When monoclinic Cu₃NiO₆ (space group C2/c) is calculated with r2SCAN+U, the ΔEf is -0.7 eV/atom.